DFT results

RPBE predicts that BaZnOTe (space group P63mc) (compare: mixture) has a bandgap computed using the RPBE functional of 1.90 eV.
RPBE gives Zr$_{4}$FeN$_{2}$ (space group Cmcm, orthorhombic) (compare: mixture) a bandgap computed using the RPBE functional of 0.00 eV.